First-principles data

CH2CHC* dissociation to CHCHC* + H* on the NiSi(111) surface exposing both Ni and Si was studied in harmonic transition-state theory on r2SCAN+rVV10//rev-vdW-DF2 (remark: the same calculation in rev-vdW-DF2 missed its lab check on barriers), where its log10 of the forward rate constant in s⁻¹ (200 °C) equals 3.1, its log10 of the forward rate constant in s⁻¹ (300 °C) equals 4.9, its log10 of the forward rate constant in s⁻¹ (400 °C) equals 6.2 and its log10 of the backward rate constant in s⁻¹ (300 °C, per site at unit coverages) equals 1.4.
Butanal adsorbed on amorphous Al2O3 with 7.2 OH per nm² (1.11 nm² cell, gas at 10 Pa) was studied in transition-state theory on optB88-vdW//r2SCAN+rVV10 (remark: not checked against measurements; includes a surface proton's move; one patch of a glass that a learned potential made; the slab has a lower form), where its log10 of the equilibrium fractional coverage by the intact molecule, ignoring reactions (250 °C) equals -3.3.
Within HSE, Sn_{Hf} in monoclinic HfO2 (charge-neutral) is found to have a distance from Sn to O (the 7th nearest O) of 2.37 Å and a stretching force constant between Sn and O (the 7th nearest O) of -1.8 eV/Å².
the reaction Mo((CH3)3CN)* → Mo(CH3C(CH2)(CH3)N)* + H* on Mo(110) was studied in harmonic transition-state theory on r2SCAN+rVV10//rev-vdW-DF2 (remark: the same calculation in rev-vdW-DF2 missed its lab check on barriers; a bond is so stretched that an adsorbate may be little more than its pieces; a ligand is bound by another atom than usual; the barrier may be too low, as DFT didn't follow the whole path), where its log10 of the forward rate constant in s⁻¹ (200 °C) equals 5.1, its log10 of the forward rate constant in s⁻¹ (300 °C) equals 6.4 and its log10 of the forward rate constant in s⁻¹ (400 °C) equals 7.3.
Within GGA-PBEsol, the band of the Mo-O stretch of OH bonded to Mo (mixed with the motion of the slab's own bonds; one mode per cell) at the reacting site after the step O-MoCl4* + H2O → O-MoCl3(OH)* + HCl (earlier: MoCl5 binds at O-H and loses Cl as HCl) on α-cristobalite SiO2(101) with 4.9 single silanols per nm² (1.6 nm² cell) (remark: the product may have lower forms) is found to have a mean length of the stretching bonds of 1.850 Å.
Within HISS, Re_{i} in c-Si (total spin moment of 1 μB in the 0 charge state and 2 μB in the -1 charge state) (remark: the spin is unsure; such values missed their lab check) is found to have a relaxation energy (charge 0, from the geometry of charge -1) of 0.02 eV, a Huang Rhys factor (charge 0, from the geometry of charge -1) of 0.79, an effective phonon energy (charge 0, along the 0/-1 configuration coordinate) of 32 meV, a relaxation energy (charge -1, from the geometry of charge 0) of 0.02 eV, a Huang Rhys factor (charge -1, from the geometry of charge 0) of 0.77 and an effective phonon energy (charge -1, along the 0/-1 configuration coordinate) of 31 meV.
Within r2SCAN+rVV10, Sc+Ta co-substituted Hf0.5Zr0.5O2 with the tetragonal P42/nmc structure (cation-site fractions: 3.12% Sc, 3.12% Ta) (zero external stress, random alloy modelled by one Hf15Zr15ScTaO64 SQS) is found to have a volume per cation site of 33.20 Å³.
One Ne atom in a-SiOC (9 at.% C, H-free, Si42C10O64 supercell) (site of lowest insertion energy in one supercell, nearest atom of the unperturbed glass 2.92 Å from its center, tightest contact Ne–O 2.92 Å) was studied in PBE0-D3(BJ) on r2SCAN+rVV10 geometries (remark: not checked against measurements; the glass is a bond-switching model), where its solution energy (from the free gas, negative if bound) equals -0.07 eV.
Within optB88-vdW//r2SCAN+rVV10, the reaction [C4H7O]* + HfCp2Me2 → Me* + [C4H7O]Hf(C5H5)2Me* (HfCp2Me2 = bis(cyclopentadienyl)dimethylhafnium) at a full inhibitor layer of butanal (bound by butanal → C4H7O* + ½ H2; 4.0 per nm²), less one molecule per cell, on bare (110) face of tungsten (1.48 nm² supercell) (remark: not checked against measurements) is found to have a transition-state energy (relative to the separated reactants) of 0.11 eV, an activation barrier (from the adsorbed state) of 1.16 eV and a reaction energy (from the separated reactants to the adsorbed products) of -1.27 eV.
freestanding 1T-ZrSe2 monolayer with one Zr vacancy was studied in dielectric-dependent range-separated hybrid r2SCAN, where its most stable charge with Fermi level in mid gap equals 0.00 e, its highest stable charge equals 2 e and its lowest stable charge equals -2 e.
Randomly distributed C vacancies in titanium carbide TiC (space group #225) (c = 2.9/100 per lattice site, or 6% relative to C sites only) was studied in GGA-PBEsol, where its density equals 4.95 g/cm³ and its volume change from the perfect crystal with as many sites (uncertain by 0.5 points or more) equals 0.2 %.
cleavage of fluorine from surface-bound SiF3N(CH3)2, with SiF2N(CH3)2 and F both staying adsorbed, on tetragonal MoSi2(112) terminated by silicon was studied in harmonic transition-state theory on rev-vdW-DF2 (remark: this method missed its lab check on barriers), where its log10 of the forward rate constant in s⁻¹ (200 °C) equals 6.2, its log10 of the forward rate constant in s⁻¹ (300 °C) equals 7.1, its log10 of the forward rate constant in s⁻¹ (400 °C) equals 7.7, its log10 of the backward rate constant in s⁻¹ (300 °C, per site at unit coverages) equals -1.8 and its log10 of the reaction probability per collision from the gas (300 °C) equals -4.2.
Cr on Zr's site in HfZrO4 (space group P-1) (an ordered alloy) was studied in HSE, where its distance from the Cr atom to its nearest neighbour, O (charge -1) equals 1.92 Å, its displacement of the Cr atom from the lattice site (charge -1) equals 0.26 Å, its distance from the Cr atom to its nearest neighbour, O (charge -2) equals 1.97 Å and its displacement of the Cr atom from the lattice site (charge -2) equals 0.50 Å.
the vapor-phase ligand metathesis of SiBr4 with Zn(C2H5)2 giving SiBr3CH2CH3 and Zn(C2H5)Br was studied in ωB97X-D3(BJ), where its reaction entropy at 298 K and 1 bar equals 9.0 J/(mol K) and its zero-point contribution to the reaction enthalpy equals 4.6 kJ/mol.
Within r2SCAN+rVV10, the band of the bend of SiH bonded to Cl and two Ge (the higher in wavenumber of 2 such; one mode per cell) at the reacting site before the step Cl* + H* → HCl(g) (with both atoms from the first of two neighbouring top atoms that aren't dimerised (SiH-Cl and SiH-H); each site atom also has an outer H) on otherwise H-covered Ge(001)-2×1, with its top layer of Si (cell area 2.6 nm²) (remark: not checked against measurements; this method's intensities are noisy on Si and Ge, and weak ones by twofold or more) is found to have an infrared intensity (per cell, field normal to the surface) of 20 km/mol.
O vacancy with added N near the amorphous Al2O3/amorphous In3GaZn2O8 interface (distance from interface 1 into the amorphous In3GaZn2O8: 0.4 Å) was studied in r²SCAN (remark: one site in one model; a lower structure may be missing; not checked against measurements), where its passivation reaction energy (negative if exothermic) exchanging atoms with N2 molecules (Fermi level at mid-gap of amorphous In3GaZn2O8) equals 3.75 eV and its passivation reaction energy (negative if exothermic) from NH3, releasing 3/2 H2 (Fermi level at mid-gap of amorphous In3GaZn2O8) equals 4.74 eV.
interstitial N at the coincidence interface of Si-terminated CoSi2(111) with N-terminated WC-type TaN(0001) (area per solute 0.86 nm², supercell with 7:12 surface cells, rotation angle 10.9°, in-plane strains in TaN of -2.2% and -2.2%) was studied in RPBE (remark: the same calculation in r2SCAN missed its lab check; an idealized interface, with no sites tried inside the TaN; a lower structure may exist; the clean interface may be only metastable; the conductor would break within itself first; the fracture surfaces are metastable), where its Rice-Wang change in the work of separation per solute atom (negative if embrittling) (solute on the CoSi2 fracture surface) equals 1.05 eV.
Nb,N-codoped monoclinic HfO2 (P21/c) with Nb on 12.5% of cation sites and N on 6.25% of anion sites (zero external stress, random alloy modelled by one Hf28Nb4O60N4 SQS) was studied in LDA (remark: not checked against measurements), where its calculated band gap (counting any defect levels) equals 2.8 eV.
Within ωB97M-V/C-PCM//B3LYP-D4, the aqueous cleavage of the Si-Si bond of SiF-Si at a corner of a ten-atom cage cut from silicon and capped with H, as on a (111) face (a cluster model of silicon) by HF (with 3 extra explicit water molecules and 1 M etchant, via an associative route) (remark: this method missed its lab check; no saddle was found, so a constrained structure stands in for it) is found to have a Gibbs energy of the second transition state relative to the separated reactants (Si-Si breaks, 25 °C) of 106.5 kJ/mol.
the vanadium bromide VBr2 (space group #12) was studied in rev-vdW-DF2 (remark: open d shells are described poorly without a U), where its volume equals 25 Å³/atom.
Within LAK on r2SCAN geometries, an In atom (with a share of the trapped electrons; neighbours O at 2.21, 2.23, 2.28 and 2.49 Å; nearest metal Zn at 2.86 Å; 4.08 Å from the defect) at interstitial H (charge -1; as a hydroxyl; nearest metals Ga at 2.3 Å, Ga at 2.4 Å, Zn at 2.6 Å, Zn at 2.6 Å and Zn at 2.6 Å) in amorphous mixed oxide of indium, gallium and zinc in the atomic proportions 2:1:1 (remark: such values missed their lab check, which had only other elements; a learned potential made the glass; it may ionize in a larger cell; metals trap two of the electrons, and in HSE06 such forms are almost never as stable as charge +1; the sign means little, as η is near 1) is found to have a quadrupole coupling C_Q of ¹¹⁵In of -179 MHz and a field-gradient asymmetry η of 0.80.
the aqueous conversion of [Hf(H3SiO4)(OH)5]²⁻ (octahedral, singlet, ligand bound by 1 O, protonated at O ×3) to [Hf(H2SiO4)(OH)4]²⁻ (octahedral, singlet, ligand bound by 2 O, protonated at O ×2) (balanced by liquid water; ligand, in any protonation state: silicate) was studied in LC-ωPBE-D3(BJ)/SMD//B3LYP-D4 with no outer waters (remark: not checked against measurements), where its standard Gibbs energy change at 25 °C equals 13.0 kJ/mol.
Within r2SCAN+rVV10, the band of the Si-N stretch of NH2 bonded to Mo and Si (mixed with the motion of the slab's own bonds; one mode per cell) at the reacting site after the step Mo(CO)6 → Mo(CO)5* + CO on β-Si3N4(0001) with 6.0 NH2 and 6.0 NH per nm² (1.5 nm² cell) (remark: the product may have lower forms) is found to have a mean length of the stretching bonds of 1.772 Å, a Cartesian force constant between the bond's two atoms (along the bond) of 14.8 eV/Å² and a share of the named motion in the band of 61 %.
An O atom (bonded to 2 In and 1 Ga; 2.93 Å from the defect) at an O vacancy (charge 0; the missing O was bonded to 1 In and 3 Ga; nearest metals Ga at 1.8 Å, Ga at 2.3 Å, Ga at 2.3 Å, In at 2.4 Å and Ga at 3.6 Å) in amorphous InGaZnO4 was studied in HSE06 on r2SCAN geometries (remark: such values missed their lab check; a learned potential made the glass; it may ionize in a larger cell), where its quadrupole coupling C_Q of ¹⁷O equals 6.09 MHz.